Ni on Ga's site in wurtzite GaN (P63mc) (charge -1, 2 unpaired electrons, no free-carrier scattering, 1e20 defects/cm³, 300 K, relaxation-time approximation) was studied in r2SCAN + T-matrix and Boltzmann transport (remark: this method missed its lab check on dopants that give free carriers; the defect's scattering is probably a little low; leaves out scattering by the defect's spin or reorientation), where its upper cutoff frequency for 50% of the cumulative phonon thermal conductivity equals 2.6 THz and its phonon MFP at 50% thermal conductivity accumulation equals 290 nm.
Within PBEsol (partly with r2SCAN force constants) + T-matrix and Boltzmann transport, Be$_{C}$ in C (Fd$\bar{3}$m) (RTA at 300 K, q = +1, S = 3/2, n$_{def}$ = 1×10²⁰ cm⁻³, without phonon–carrier scattering) (remark: the same calculation in r2SCAN missed its lab check on dopants that give free carriers; leaves out scattering by the defect's spin or reorientation; from a small supercell, whose images affect the defect strongly) is found to have an upper cutoff frequency for 50% of the cumulative phonon thermal conductivity of 7.2 THz and a phonon MFP at 50% thermal conductivity accumulation of 890 nm.
Ta on Al's site in wurtzite AlN (P63mc) (charge +1, 1 unpaired electron, no free-carrier scattering, 1e20 defects/cm³, 300 K, relaxation-time approximation) was studied in r2SCAN + T-matrix and Boltzmann transport (remark: this method missed its lab check on dopants that give free carriers; the defect's scattering is probably a little low; leaves out scattering by the defect's spin or reorientation; the force constants are rough), where its upper cutoff frequency for 50% of the cumulative phonon thermal conductivity equals 7.2 THz and its phonon MFP at 50% thermal conductivity accumulation equals 44 nm.
S$_{Si}$ in Si-I (charge state 0, defect concentration 1×10²⁰ cm⁻³, T = 300 K, within the RTA) was studied in r2SCAN + T-matrix and Boltzmann transport (remark: this method missed its lab check; rough, as its electronic state depends on the k-points; sensitive to a small gap between the defect's levels), where its upper cutoff frequency for 50% of the cumulative phonon thermal conductivity equals 1.5 THz and its phonon MFP at 50% thermal conductivity accumulation equals 730 nm.
Within PBEsol (partly with r2SCAN force constants) + T-matrix and Boltzmann transport, Ni$_{i}$ in zinc-blende SiC (charge state +1, 1 unpaired electron, free-carrier scattering neglected, defect concentration 1 × 10²⁰ cm⁻³, T = 300 K, RTA) (remark: the same calculation in r2SCAN missed its lab check on dopants that give free carriers; the defect's scattering is probably a little low; leaves out scattering by the defect's spin or reorientation; may not be converged in the phonon mesh; sensitive to a small gap between the defect's levels) is found to have an upper cutoff frequency for 50% of the cumulative phonon thermal conductivity of 2.3 THz and a phonon MFP at 50% thermal conductivity accumulation of 1100 nm.
In$_{Zn}$ in cubic ZnSe (defect charge +1, conc. 1E20 cm-3, temp. 300 K, relaxation-time approx., w/o free-carrier scattering) was studied in PBEsol (partly with r2SCAN force constants) + T-matrix and Boltzmann transport (remark: the same calculation in r2SCAN missed its lab check on dopants that give free carriers; the defect's scattering is probably a little low), where its upper cutoff frequency for 50% of the cumulative phonon thermal conductivity equals 1.2 THz and its phonon MFP at 50% thermal conductivity accumulation equals 180 nm.
N on O's site in wurtzite ZnO (P63mc) (charge +1, 2 unpaired electrons, no free-carrier scattering, 1e20 defects/cm³, 300 K, relaxation-time approximation) was studied in HSE06 (partly with r2SCAN force constants) + T-matrix and Boltzmann transport (remark: the same calculation in r2SCAN missed its lab check on dopants that give free carriers; the defect's scattering is probably a little low; leaves out scattering by the defect's spin or reorientation; from a small supercell, whose images affect the defect strongly), where its upper cutoff frequency for 50% of the cumulative phonon thermal conductivity equals 2.6 THz and its phonon MFP at 50% thermal conductivity accumulation equals 30 nm.
Within r2SCAN + T-matrix and Boltzmann transport, As on Hf's site in monoclinic HfO2 (P21/c) (charge +1, no free-carrier scattering, 1e20 defects/cm³, 300 K, relaxation-time approximation) (remark: this method missed its lab check on dopants that give free carriers; the defect's scattering is probably a little low; the host's anharmonic force constants fit less well than usual) is found to have an upper cutoff frequency for 50% of the cumulative phonon thermal conductivity of 2.1 THz and a phonon MFP at 50% thermal conductivity accumulation of 40 nm.
Within PBEsol (partly with r2SCAN force constants) + T-matrix and Boltzmann transport, Si$_{O}$ in ZnInGaO$_{4}$ (zinc indium gallium oxide) (R3m) (ordered model, (1 Zn + 3 In)-coordinated O site, charge +4, Si relaxed off the site, like an interstitial beside a vacancy, no free-carrier scattering, 1e20 defects/cm³, 300 K, relaxation-time approximation) (remark: the same calculation in r2SCAN missed its lab check on dopants that give free carriers; the defect's scattering is probably a little low; the real, disordered material conducts heat much less well; rough, as an atom is too loosely held to be harmonic) is found to have an upper cutoff frequency for 50% of the cumulative phonon thermal conductivity of 1.2 THz and a phonon MFP at 50% thermal conductivity accumulation of 180 nm.
Within PBEsol (partly with r2SCAN force constants) + T-matrix and Boltzmann transport, B$_{In}$ in bixbyite In$_{2}$O$_{3}$ (Ia$\bar{3}$) (In site (C2), +2 charge, off-site B relaxation, phonon–carrier scattering neglected, defect density 1e20 cm⁻³, 300 K, RTA) (remark: the same calculation in r2SCAN missed its lab check on dopants that give free carriers; the defect's scattering is probably a little low) is found to have an upper cutoff frequency for 50% of the cumulative phonon thermal conductivity of 1.2 THz and a phonon MFP at 50% thermal conductivity accumulation of 190 nm.